First-principles data

We ran DFT-LDA on BaMgPt2In in I-4m2 and found that its energy of formation is -0.8 eV per atom.